DFT results

Task: estimate the r2SCAN result for an O atom (bonded to 2 In, 1 Ga and 1 Zn; 3.23 Å from the defect) at an O vacancy (charge 0; the missing O was bonded to 1 Ga and 2 Zn; nearest metals Zn at 1.5 Å, Ga at 1.7 Å, Zn at 1.9 Å, Zn at 3.2 Å and Zn at 3.5 Å) in a-InGaZnO4 (cooling rate 3 K/ps) (remark: such values missed their lab check; a learned potential made the glass).
Answer: quadrupole coupling C_Q of ¹⁷O 2.60 MHz and field-gradient asymmetry η 0.71

Task: estimate the HSE06 result for Na on the Ga site in wurtzite gallium nitride (in its lowest form at each charge) (remark: not checked against measurements).
Answer: relaxation volume (charge 0) 8.9 Å³, slope of the formation energy with tensile biaxial strain in the (001) plane (charge 0) -164 meV/% and slope of the formation energy with tensile strain under uniaxial stress along [100] (charge 0) -56 meV/%

Q: What does ωB97M-V//r2SCAN+rVV10 give for the reaction O-H* + BuCHCH2 → O-(BuCHCH2·H)* (BuCHCH2 = 1-hexene) on amorphous HfO2 with 6.7 OH per nm² (1.19 nm² cell) (remark: r2SCAN+rVV10 missed its lab check on barriers; one patch of a glass that a learned potential made)?
A: The activation barrier (from the adsorbed state) is 2.17 eV and the transition-state energy (relative to the separated reactants) is 1.23 eV.

Task: estimate the scalar-relativistic r2SCAN result for a free pair of neutral tellurium and iridium atoms (lowest electronic state found, the interaction energy over the bare nuclei's repulsion) (remark: not checked against measurements).
Answer: screening function (0.4 Å apart) 0.0597, screening function (0.45 Å apart) 0.0467, screening function (0.5 Å apart) 0.0373, screening function (0.6 Å apart) 0.0249, screening function (0.7 Å apart) 0.0167 and screening function (0.8 Å apart) 0.0113

Task: estimate the r2SCAN result for tungsten substituted for cobalt at the Σ11 (113)[1-10] symmetrical tilt grain boundary in fluorite-structured CoSi2 (substituting on the most open Co site, one solute atom per 0.94 nm²) (remark: not checked against measurements).
Answer: segregation energy from a substitutional site in bulk CoSi2 (negative if bound) -1.88 eV

Q: What does HSE06-D3//r2SCAN+rVV10 give for NO on an amorphous SiO2 surface with an Si-CH3 density of 4.1 nm⁻² (coverage 0.69 per nm², reacted: CH3NO (with CH3 from the surface, on Si)) (remark: not checked against measurements; one small patch, and a learned potential made the glass; other products may be lower)?
A: The reactive adsorption energy from the gas (negative if exothermic) is -0.83 eV.

Q: What does r2SCAN-D4//ωB97X-D3(BJ) give for the gas-phase dissociative electron attachment e⁻ + Co(EtCp)H → CoH⁻ + EtCp (remark: not checked against measurements; a ground state's spin is unsure)?
A: The thermochemical threshold energy at 0 K is 2.44 eV.

Task: estimate the r2SCAN+rVV10//rev-vdW-DF2 result for loss of one O atom from adsorbed MoO2I2 to the surface, forming MoOI2* and O*, on Si-terminated Mo5Si3(110) (remark: this method puts whole depositions too far uphill).
Answer: reaction energy (each species adsorbed separately) -1.23 eV

Q: What does LAK on r2SCAN geometries give for a Ga atom (bonded to 4 O; 3.39 Å from the defect) at an O vacancy holding one H (charge +1; as H on metal; the missing O was bonded to 3 Ga; nearest metals Ga at 1.9 Å, Ga at 2.3 Å, Ga at 2.3 Å, Zn at 2.5 Å and Ga at 3.4 Å) in amorphous multicomponent oxide with In, Ga and Zn cations in a mole ratio of 1:2:1 (remark: such values missed their lab check; a learned potential made the glass)?
A: The quadrupole coupling C_Q of ⁷¹Ga is 9.7 MHz.

Q: What does HISS give for V_O + F near the interface of a-SiO2 on a-InGaZnO4 (1.3 Å into the amorphous InGaZnO4 from interface 1) (remark: one site in one model; shallow levels aren't counted)?
A: The stable charge across the gap of amorphous InGaZnO4 is 1 e.

Task: estimate the r2SCAN+rVV10 result for the reaction Ta(NtBu)(NMe2)3 → Ta(NtBu)(NMe2)2* + NMe2* (Ta(NtBu)(NMe2)3 = (tert-butylimido)tris(dimethylamido)tantalum) at a full inhibitor layer of (dimethylamino)trimethylsilane (bound by SiMe3(NMe2) → SiC5H14N* + ½ H2; 1.9 per nm²), less one molecule per cell, on clean ruthenium (0001) surface (1.57 nm² cell) (remark: not checked against measurements).
Answer: reaction energy (from the separated reactants to the adsorbed products) -2.27 eV

Task: estimate the r2SCAN-D4/SMD//B3LYP-D4 result for the oxidation of the Si–Si bond in the silicon cluster model SiH2(OH)-SiH2F by HO2⁻ in aqueous solution (3 further explicit waters, etchant at 1 mol/L, multistep oxidation) (remark: this method missed its lab check; the change with temperature is unreliable).
Answer: log10 of the Eyring rate per bond in s⁻¹ (80 °C, 1 mol/L of etchant) 11.3

Q: What does r2SCAN give for an In atom (bonded to 5 O; 3.32 Å from the defect) at interstitial H (charge -1; as H on metal; nearest metals Ga at 1.6 Å, In at 2.5 Å, Zn at 3.3 Å, Zn at 3.3 Å and In at 3.3 Å) in amorphous multicomponent oxide with In, Ga and Zn cations in a mole ratio of 2:2:1 (remark: not checked against measurements; a learned potential made the glass; usually not the lowest form at this charge; without the cell's charged background, about 0.2 eV higher per unit of positive charge; with the core hole its sign may differ)?
A: The initial-state In 1s binding-energy shift (relative to its element's mean in the defect-free film) is -0.33 eV and the initial-state In 1s binding-energy shift (relative to the same atom without the defect) is -0.10 eV.

Task: estimate the r2SCAN+rVV10 result for the reaction MoCl5 → MoCl4* + Cl* at a full inhibitor layer of pivalic acid (bound by tBuCOOH → C5H9O2* + ½ H2; 3.9 per nm²) on pristine (100) surface of TiN (1.78 nm² cell) (remark: not checked against measurements; a product has no bond to the surface, and might desorb; the reference layer relaxed to a lower form).
Answer: reaction energy (from the separated reactants to the adsorbed products) -1.91 eV

Q: What does r2SCAN+rVV10//rev-vdW-DF2 give for CH3C(CH)C(CH2)CH3(a) → CH3C(C)C(CH2)CH3(a) + H(a) on the (110) face of CsCl-prototype RuSi terminated by both Ru and Si (remark: the same calculation in rev-vdW-DF2 missed its lab check)?
A: The activation barrier from the adsorbed reactant is 0.59 eV.

Q: What does r2SCAN ΔSCF on r2SCAN+rVV10 geometries give for an N atom (in C7H13HfN2; bonded to 2 H and Hf; donating an H bond to N) of the adsorbed product of the step N-Hf(C5H5)(NMe2)2* + NH3 → N-Hf(C5H5)(NH2)(NMe2)* + HNMe2 (earlier: HfCp(NMe2)3 binds at N-H and loses NMe2 as HNMe2) on β-Si3N4(0001) surface with 6.0 NH2 and 6.0 NH groups per nm² (coverage 0.67 per nm²) (remark: its lab check passed, but had no case like this; the product may have lower forms)?
A: The core-level N 1s binding energy (from the vacuum level of the adsorbate-free surface, calibrated to one measured line) is 401.38 eV, the core-level N 1s binding-energy shift (relative to the substrate's own line) is 0.96 eV, the initial-state part of the N 1s shift (relative to the substrate's own line) is 0.46 eV and the final-state (screening) part of the N 1s shift (relative to the substrate's own line) is 0.50 eV.

Q: What does transition-state theory on CCSD(T)//PBE0-D3(BJ) give for the gas-phase reaction VO(NMe2)3 → V(O)H(NMe2)2 + MeN=CH2 (remark: not checked against measurements)?
A: The log10 of the high-pressure rate constant in s⁻¹ (200 °C) is -10.1, the log10 of the high-pressure rate constant in s⁻¹ (300 °C) is -6.0 and the log10 of the high-pressure rate constant in s⁻¹ (400 °C) is -3.1.

Q: What does LAK on r2SCAN geometries give for an O atom (bonded to 2 In, 1 Ga and 1 Zn at 1.94 to 2.23 Å) in amorphous multicomponent oxide with In, Ga and Zn cations in a mole ratio of 1:1:2 (defect-free, quenched sample 2) (remark: such values missed their lab check; a learned potential made the glass)?
A: The quadrupole coupling C_Q of ¹⁷O is 2.81 MHz.

Task: estimate the RPBE//rev-vdW-DF2 result for NH3(a) + Br(a) → NH2(a) + HBr(a) on Al3Ti(110) (Al-terminated) (remark: a lower path, on which other bonds change too, may exist; a lower minimum lies just before the saddle).
Answer: activation barrier from the separately adsorbed reactants 1.49 eV

Task: estimate the ωB97M-V/SMD//B3LYP-D4 with no outer waters result for aqueous [MoO(OH)(H2O)4]²⁺ (distorted octahedral, doublet).
Answer: HOMO energy -10.350 eV, LUMO energy (may be a diffuse state) -1.220 eV, continuum solvation energy -1037.6 kJ/mol and dipole moment (about the center of mass) 12.76 D

Q: What does RPBE give for a single gold adatom at an A-type step, with its square microfacet, on Ni(111)?
A: The energy at the step's foot relative to the terrace is -0.533 eV.

Task: estimate the HSE06-D3(BJ)//r2SCAN+rVV10 with a CCSD(T) cluster correction result for the etch step (*Si)SiF3 + H(g) → *Si• + SiHF3(g) (H• breaking the last Si-Si back bond) on Si(111) with one H on each top Si atom (1.15 nm² cell) (remark: not checked against measurements).
Answer: reaction energy (from the separated reactants to the separated products) -1.06 eV, reaction energy (from the separated reactants to the adsorbed products, before desorption) -1.27 eV and desorption energy of the gaseous product 0.21 eV

Q: What does r2SCAN give for an O atom (bonded to 2 In and 1 Zn; to 2 In and 1 Ga without the defect; 1.68 Å from the defect) at interstitial H (charge -1; as a hydroxyl; nearest metals Ga at 2.6 Å, In at 2.7 Å, In at 2.8 Å, In at 2.9 Å and Zn at 2.9 Å) in amorphous multicomponent oxide with In, Ga and Zn cations in a mole ratio of 1:4:1 (remark: such values missed their lab check; a learned potential made the glass; metals trap two of the electrons, and in HSE06 such forms are almost never as stable as charge +1; includes a lasting rearrangement of the glass)?
A: The quadrupole coupling C_Q of ¹⁷O is 3.15 MHz and the field-gradient asymmetry η is 0.26.

Task: estimate the ωB97M-V//ωB97X-D3(BJ) result for the gas-phase dissociative electron attachment e⁻ + Ni(MeCp)F → Ni(MeCp)⁻ + F (remark: not checked against measurements; a ground state's spin is unsure).
Answer: thermochemical threshold energy at 0 K 4.57 eV

Q: What does rev-vdW-DF2 give for SiH3N(CH3)2 adsorbed on Si-terminated NbSi2(10-12) (remark: some starts fell apart, so it may be short-lived)?
A: The zero-point energy change on adsorption is 0.03 eV, the net Bader charge on the adsorbate is -0.71 e, the work function change on adsorption (one adsorbate per 1.53 nm²) is -0.78 eV and the highest harmonic wavenumber of the adsorbate is 3031 cm-1.

Task: estimate the rev-vdW-DF2 result for the reaction Cu(CF3C(O)CC(CF3)O)(vtms)* → Cu(vtms)* + CF3C(O)CC(CF3)O* on Al-terminated θ-CuAl2(001) (vtms: vinyltrimethylsilane, SiC5H12) (remark: this method puts whole depositions too far uphill).
Answer: reaction energy (each species adsorbed separately) -0.46 eV

Q: What does LAK on r2SCAN geometries give for a Zn atom (neighbours O at 1.96, 1.99, 1.99 and 2.00 Å; nearest metal Zn at 2.72 Å; 4.19 Å from the defect) at an O vacancy holding one H (charge 0; as H on metal; the missing O was bonded to 1 Ga and 3 Zn; nearest metals Zn at 1.7 Å, Zn at 1.9 Å, Zn at 2.3 Å, Ga at 2.7 Å and Zn at 3.3 Å) in amorphous Ga-Zn-O with Ga:Zn = 1:2 (remark: a learned potential made the glass; this form is never the stable one in HSE06)?
A: The net s spin on the atom (in its PAW sphere) is 0.005 electrons, the net p spin on the atom (in its PAW sphere) is 0.004 electrons and the net d spin on the atom (in its PAW sphere) is 0.002 electrons.

Q: What does HSE06-D3//r2SCAN+rVV10 give for SiCl4 adsorbed on amorphous Ta2O5 with 4.7 OH per nm² (coverage 0.79 per nm², intact) (remark: not checked against measurements; one small patch, and a learned potential made the glass; the surface is metastable, as it has a lower form; at best metastable, as a reacted form is lower in r2SCAN+rVV10)?
A: The adsorption energy (negative if bound) is -0.87 eV.

Q: What does LAK on r2SCAN geometries give for GaN (P63mc) with Zn on 6.25% of the Ga sites (2.7×10²¹ cm⁻³) (periodic array of neutral dopants, at the undoped r2SCAN lattice, no spin-orbit coupling) (remark: the same calculation in HSE06 missed its lab check)?
A: The optical effective mass along c (undoped host with as many holes in rigid bands) is 1.44 m_e and the optical effective mass perpendicular to c (undoped host with as many holes in rigid bands) is 1.46 m_e.

Task: estimate the LDA result for ZrO2 (Pca2₁) doped with Ti at 6.25% of the cation sublattice ((001) film at +2% biaxial strain, one quasi-random Zr30Ti2O64 cell, single domain, axis 1 the long one and 3 along the polarization as counted from fluorite) (remark: not checked against measurements).
Answer: elastic constant C44 78 GPa, elastic constant C55 64 GPa and elastic constant C66 102 GPa

Task: estimate the r2SCAN result for a Si dangling bond (backed by two Si and one Ge, a centre of the Pb family) near the interface of SiO2 on Si0.75Ge0.25(001) coherently strained to Si (0.9 Å into the Si0.75Ge0.25 from interface 1, total charge +1, reaction: Si-H → bare Si + H in a nearby bond) (remark: one path at one site in one model; more than one step, with one saddle converged; the products have a lower arrangement; only H's modes are counted; the same calculation in HSE06 missed its lab check).
Answer: zero-point correction to the forward barrier (with hydrogen) -0.072 eV, zero-point correction to the forward barrier (with deuterium) -0.051 eV, zero-point correction to the reverse barrier (with hydrogen) -0.076 eV, zero-point correction to the reverse barrier (with deuterium) -0.054 eV, zero-point correction to the reaction energy (with hydrogen) 0.005 eV and zero-point correction to the reaction energy (with deuterium) 0.003 eV

Task: estimate the TASK on r2SCAN+rVV10 geometries result for a short-circuited W(110)/Hf0.5Zr0.5O2(001)/W(110) capacitor with a polar Pca2_1 film (8 cation planes thick, ordered alloy, bcc W strained to fit the film, single domain, polarization counted from cubic fluorite, with Si in place of all the outermost cations at its top interface, polarized away from the top interface) (remark: the same calculation in HSE06 missed its lab check; an interface reacted).
Answer: electron barrier (interface that the polarization points away from) 2.04 eV, electron barrier (interface that the polarization points toward) 2.39 eV, hole barrier (interface that the polarization points away from) 3.37 eV and hole barrier (interface that the polarization points toward) 3.02 eV